First-principles data

a-InGaZnO (In:Ga:Zn = 3:1:1) with one O atom replaced by F (averaged over sites, E$_{F}$ = CBM, ½F$_{2}$ and ½O$_{2}$ references) was studied in r2SCAN meta-GGA (remark: a learned potential made the glass; not checked against measurements; some sites trap no further electrons), where its formation energy at charge +1 equals -1.49 eV.
*SiHCH₃ → *SiCH₃ + *H on Mo₃Si(110) (Si-terminated) was studied in r2SCAN+rVV10//rev-vdW-DF2 (remark: not checked against measurements), where its reaction energy E$_{rxn}$, non-interacting separate adsorbates equals 0.23 eV.
a free-standing (010) film of 6 cation layers cut from monoclinic (P21/c) ZrO2 (2×1 cell, bare) was studied in r2SCAN+rVV10 (remark: not checked against measurements), where its bond length averaged over cation layer 1 as counted from each of the two surfaces equals 2.092 Å, its bond length averaged over cation layer 2 as counted from each of the two surfaces equals 2.145 Å and its bond length averaged over cation layer 3 as counted from each of the two surfaces equals 2.136 Å.
Within PBE0-D3(BJ)//ωB97X-D3(BJ), the gas-phase dissociation Cu(NH2)(acac) → Cu(acac) + NH2 (acac: acetylacetonato) (remark: not checked against measurements; the double hybrid and the other functionals disagree) is found to have an energy required to break the bond at T = 0 K of 2.48 eV.
A Zn atom (with a share of the trapped electrons; neighbours O at 1.95 and 2.11 Å; H at 2.01 Å; nearest metal Ga at 2.39 Å; 1.44 Å from the defect) at an O vacancy holding one H (charge -1; as H on metal; the missing O was bonded to 1 Ga and 3 Zn; nearest metals Zn at 1.4 Å, Zn at 1.9 Å, Zn at 2.0 Å, Ga at 2.3 Å and Zn at 3.3 Å) in amorphous GaZnO_x (Ga/Zn = 1/5) was studied in HSE06 on r2SCAN geometries (remark: such values missed their lab check; a learned potential made the glass; it may ionize in a larger cell; metals trap two of the electrons, and in HSE06 such forms are almost never as stable as charge +1), where its ⁶⁷Zn quadrupolar coupling constant C_Q equals -39.7 MHz and its quadrupolar asymmetry equals 0.25.
gaseous OsMe2 (name: dimethylosmium) was studied in binary-encounter-Bethe (BEB) theory on Hartree-Fock orbitals with an ωB97M-V threshold (remark: not checked against measurements; Hartree-Fock's electronic state may differ from DFT's), where its total electron ionization (EI) cross-section maximum equals 12.5 Å² and its electron kinetic energy at the ionisation cross-section peak (E$_{peak}$) equals 70 eV.
Ga-doped Ag Σ5 (310)[001] symmetric tilt grain boundary (fcc) (1 solute atom per 1.07 nm²) was studied in GGA-PBEsol (remark: only its sign in r2SCAN was checked against measurements), where its Rice-Wang strengthening energy per solute atom (positive = strengthening, negative = embrittling), solute left at its as-cleaved site equals 0.07 eV.
A Zn atom (bonded to 4 O at 1.88 to 2.23 Å) in amorphous InGaZnO$_{4}$ (non-defective cell, melt-quench realization 4) was studied in r2SCAN meta-GGA (remark: such values missed their lab check; a learned potential made the glass), where its ⁶⁷Zn quadrupolar coupling constant C_Q equals 23.9 MHz and its quadrupolar asymmetry equals 0.69.
Within r2SCAN meta-GGA, an O atom (bonded to 1 Ga and 2 Zn; 2.76 Å from the defect) at an O vacancy (charge +2; the missing O was bonded to 1 In, 1 Ga and 1 Zn; nearest metals Zn at 2.4 Å, In at 2.9 Å, Ga at 3.2 Å, Ga at 3.3 Å and Ga at 3.4 Å) in amorphous In-Ga-Zn-O (In:Ga:Zn = 1:3:2) (remark: not checked against measurements; a learned potential made the glass; without the cell's charged background, about 0.2 eV higher per unit of positive charge; with the core hole its sign may differ) is found to have an initial-state contribution to the O 1s binding energy shift from the average over O atoms in the defect-free film of -0.69 eV and an initial-state O 1s core-level shift (CLS) from the same atom's binding energy in the pristine structure of 0.02 eV.
Al at the Σ9 (221)[1$\bar{1}$0] symmetric tilt grain boundary in fcc Cu (on Cu sites, solute coverage 5.21 atoms/nm²) was studied in r2SCAN + Landauer transport (remark: this method missed its lab check on pure metals' clean boundaries; the solute hardly binds there; the solute's site lies off the boundary plane; may not be converged), where its solute contribution to the specific grain boundary resistance equals 0.065 fΩ m², its RA equals 0.315 fΩ m², its mean electron reflection probability equals 26.4 % and its Landauer conductance divided by cross-sectional area equals 0.8386 ×10¹⁵ S/m².
O$_{2}$ at an selenium site in freestanding monolayer 2H-WSe$_{2}$ was studied in rev-vdW-DF2 (remark: not checked against measurements), where its formation energy of the neutral defect relative to gas-phase O$_{2}$ and solid Se equals -2.34 eV.
Within RPBE on rescaled rev-vdW-DF2 geometries, a single Al impurity on a lattice site in the uppermost plane of the stepped (211) surface of Rh (remark: the same calculation in rev-vdW-DF2 missed its lab check on pure metals) is found to have an Al_Rh defect formation energy with chemical potentials from solid Al and solid Rh of -2.06 eV and an energy change on moving the impurity to this site from an equivalent site 4.5 Å below the surface of -0.38 eV.
solid Ta(acac)(OEt)4 (molecular crystal in the P21/c structure, primitive cell of 4 formula units) was studied in r2SCAN+rVV10//rev-vdW-DF2 (remark: the same calculation in rev-vdW-DF2 missed its lab check on differences between like compounds), where its ΔE$_{sub}$ (static, no vibrations) equals 139.2 kJ mol⁻¹ and its sublimation enthalpy at 298 K from the static energy with a −2RT correction equals 134.2 kJ mol⁻¹.
the gas-phase dissociation GeCl4(NMe3)⁻ (in loosely held pieces) → GeCl4⁻ + NMe3 was studied in ωB97M-V//ωB97X-D3(BJ) (remark: not checked against measurements), where its ΔE$_{diss}$(0 K) equals 0.34 eV.
Within r2SCAN meta-GGA, 1T-TiSe$_{2}$ (cell and coordinates from the r²SCAN meta-GGA) (remark: without dispersion, so weakly bound layers or chains may lie too far apart; it has a gap, or nearly one, in some functional, so may be no metal; the lattice has imaginary phonons at 295 K in one or more functionals) is found to have a ballistic-limit conductance per cross-sectional area, current crossing the (0001) plane of 0.0292 ×10¹⁵ S/m², a ballistic-limit conductance per cross-sectional area, current crossing the (10$\bar{1}$0) plane of 0.102 ×10¹⁵ S/m², a ballistic-limit conductance per cross-sectional area, current crossing the (11$\bar{2}$0) plane of 0.102 ×10¹⁵ S/m² and a ballistic-limit conductance per cross-sectional area, current crossing the (10$\bar{1}$1) plane of 0.0936 ×10¹⁵ S/m².
gaseous CH3CF2CH3 (name: 2,2-difluoropropane) was studied in ωB97M-V//ωB97X-D3(BJ), where its energy of the optimised cation relative to the vertically ionised molecule equals -0.82 eV.
Within r2SCAN meta-GGA, $\mathrm{Zr_{Sr}}$ in cubic TiSrO$_{3}$ is found to have a shortest Zr–O bond length, q = +2 of 2.08 Å and a zirconium displacement from the lattice site in the +2 charge state of 0.71 Å.
Co$_{2}$ZrSi$_{2}$ in I4/mmm, No. 139 (cell and coordinates from the r²SCAN meta-GGA) was studied in r2SCAN with spin–orbit coupling + Boltzmann transport with a constant mean free path (remark: not checked against measurements), where its orbital MR (B ⊥ I, Bλ = 100 T nm, three-axis average) equals 0.76 %, its orbital MR (B ⊥ I, Bλ = 1000 T nm, three-axis average) equals 29 %, its orbital contribution to the longitudinal magnetoresistance at Bλ = 100 T nm, averaged over x, y and z equals 0.26 % and its orbital contribution to the longitudinal magnetoresistance at Bλ = 1000 T nm, averaged over x, y and z equals 8.2 %.
wurtzite AlN co-doped with Ca (8.33% of cation sites) and Si (8.33% of cation sites) (film orientation (0001), -1% biaxial strain, Al$_{40}$Ca$_{4}$Si$_{4}$N$_{48}$ simulation cell, one quasi-random structure) was studied in HSE06 on r2SCAN+rVV10 geometries (remark: this method missed its lab check), where its calculated band-gap energy (counting any defect levels) equals 4.47 eV.
Within PBE0-D3(BJ)//ωB97X-D3(BJ), the gas-phase dissociative electron attachment e⁻ + Mo(NtBu)(NH2)2 → Mo(NH2)2⁻ + NtBu (remark: not checked against measurements; a ground state's spin is unsure) is found to have a minimum energy thermochemically required for the reaction at 0 K of 3.90 eV.
Within r2SCAN + T-matrix and Boltzmann transport, $\mathrm{O_{N}}$ in hexagonal GaN (net charge +1 per defect, number density 1 x 10^20/cm^3, scattering by free charge carriers excluded) (remark: this method missed its lab check on dopants that give free carriers; the defect's scattering is probably a little low) is found to have a mean defect-induced phonon scattering rate at 1 THz of 0.0049 ns⁻¹, a mean defect-induced phonon scattering rate at 1.5 THz of 0.028 ns⁻¹, a mean defect-induced phonon scattering rate at 2 THz of 0.10 ns⁻¹, a mean defect-induced phonon scattering rate at 3 THz of 0.83 ns⁻¹, a mean defect-induced phonon scattering rate at 4 THz of 7.6 ns⁻¹ and a mean defect-induced phonon scattering rate at 6 THz of 17 ns⁻¹.
Within ωB97M-V/C-PCM//B3LYP-D4 with no outer waters and a literature proton hydration energy, the aqueous half-reaction [CuF2(H2O)4] + e⁻ ⇌ [CuF2]⁻ + 4 H2O (remark: the same calculation in ωB97M-V/SMD missed its lab check) is found to have a standard reduction potential on the SHE scale of 0.35 V.
One He atom in a-Al$_{3}$O$_{3}$N was studied in rev-vdW-DF2 on r2SCAN+rVV10 geometries (remark: not checked against measurements; a learned potential made the glass), where its permeation energy barrier ΔE$_{perm}$ (top of the easiest pathway through the glass, with the free gas as zero), median value for 5 cells equals 1.92 eV and its median diffusion activation energy E$_{D}$ (5 cells, maximum along the most favourable pathway through the glass, measured from the most stable site) equals 1.58 eV.
SiF$_{4}$ + SiH$_{3}$ → SiF$_{3}$ + SiH$_{3}$F (abstraction, gas phase) was studied in CCSD(T)//ωB97X-D3(BJ), where its molar reaction enthalpy Δ$_{r}$H at T = 298 K equals 61.8 kJ mol⁻¹.
Within LC-ωPBE, a Ge dangling bond with three Ge back-bonds in the near-interface region of Ge(001) covered by Al$_{2}$O$_{3}$ (0.6 Å into the Ge from interface 2, the lower (001) face of Ge against Al2O3, total charge 0, reaction: Ge• + H2 → Ge-H + H) (remark: one path at one site in one model; the released atom ends up bonded, not free; an end point may not be fully relaxed; not checked against measurements) is found to have an E$_{a}$,fwd of 1.27 eV.
gaseous Co(CO)2(NO)(PH3)⁻ (doublet, anion of: dicarbonyl(nitrosyl)(phosphine)cobalt) was studied in ωB97X-D3(BJ), where its Hirshfeld spin population on the nitrosyl ligand equals 1.29 and its Hirshfeld spin population on the PH₃ ligand equals 0.05.
Fe on Al's site in alpha-Al2O3 in R-3c (charge +2, spin 3/2, about C3 symmetry, nucleus: O with 4 Al at 1.84 to 2.00 Å, 3.48 Å from the atom with the most spin, mean of 3 alike) was studied in PBEsol on HSE06 geometries, where its isotropic hyperfine parameter a for ¹⁷O equals -0.85 MHz, its ¹⁷O dipolar hyperfine coupling T (A∥ = a$_{iso}$ + 2T) equals -1.20 MHz, its e²qQ/h for ¹⁷O equals 1.94 MHz and its site spin magnetisation (Voronoi-cell integration) equals 0.018 electrons.
monolayer In$_{2}$Se$_{3}$ with the α-In$_{2}$Se$_{3}$-type structure (at +2% biaxial strain, uniform polarization reversal at fixed lattice, starting with the fourfold metal below and sixfold above, s is the path length over all atoms) was studied in r2SCAN+rVV10 (remark: not checked against measurements), where its energy relative to the start at s = 2.01 Å equals 58.7 meV per 5-atom cell, its energy relative to the start at s = 2.3 Å equals 60.0 meV per 5-atom cell and its energy relative to the start at s = 2.55 Å equals 60.6 meV per 5-atom cell.
Within rev-vdW-DF2//r2SCAN+rVV10, (cyclopentadienyl)trimethoxohafnium adsorbed on a full inhibitor layer of bis(dimethylamino)dimethylsilane (bound by SiMe2(NMe2)2 → SiC4H12N* + C2H6N*; 1.3 per nm²) on bare W(110) surface (cell footprint 1.48 nm²) (remark: not checked against measurements) is found to have an E$_{ads}$ of the molecule (negative = bound) of -0.53 eV.
a rutile TiO$_{2}$/HfO$_{2}$ (001) superlattice (1 and 3 cation planes in turn, stress-free, space group Cmmm) was studied in DFT-LDA (remark: not checked against measurements), where its calculated band-gap energy equals 2.62 eV.
Within rev-vdW-DF2, the reaction SiN* → N* + Si* on Ru/Si-terminated CsCl-type RuSi(110) (remark: not checked against measurements) is found to have a reaction energy E$_{rxn}$, non-interacting separate adsorbates of 0.66 eV.
Within ωB97M-V//ωB97X-D3(BJ), the gas-phase dissociation SnMe3(NC4H8)⁻ → SnMe2(NC4H8) + CH3⁻ (ligand: pyrrolidino) (remark: not checked against measurements; the ion is at best metastable) is found to have a ΔE$_{diss}$(0 K) of 2.32 eV.